Simulation summary

Ba₂PO₃N (space group Pnma, no. 62) was studied in r2SCAN, where its electron mass (along b) equals 0.93 m_e, its electron mass (along a) equals 2.1 m_e and its electron mass (along c) equals 3.1 m_e.
BaZn2AlSi (space group I4mm) was studied in r2SCAN, where its bulk modulus equals 59 GPa.
Within r2SCAN, Ti₃Fe₄Al (space group P4/mmm, no. 123) is found to have an energy of formation of -0.2 eV per atom.
LaZnSi (space group Pmmm, no. 47) was studied in r2SCAN, where its electrons per atom (filled shells, La 5d) equals 2.4, its band centre from the Fermi level (filled shells, La 5d) equals -1.93 eV, its electrons per atom (filled shells, La 4f) equals 0.1, its band centre from the Fermi level (filled shells, La 4f) equals -1.70 eV, its electrons per atom (filled shells, Zn 3d) equals 9.9 and its band centre from the Fermi level (filled shells, Zn 3d) equals -7.42 eV.
Within r2SCAN, Zr₃Co₈Zn (space group R3m, no. 160) is found to have a states at the Fermi level of 1.02 per eV per atom.
Ca3CuAu3 (space group C2/m) was studied in r2SCAN, where its mean Bader charge (Ca) equals 1.41 e, its mean Bader charge (Cu) equals -0.26 e and its mean Bader charge (Au) equals -1.32 e.
Sr(BF₄)₂ (strontium tetrafluoroborate) (space group C2/m, no. 12) was studied in r2SCAN + SOC, where its r2SCAN gap with the coupling equals 9.39 eV.
BaPdIn (space group Pbcm, no. 57) was studied in r2SCAN, where its volume equals 28 Å³ per atom.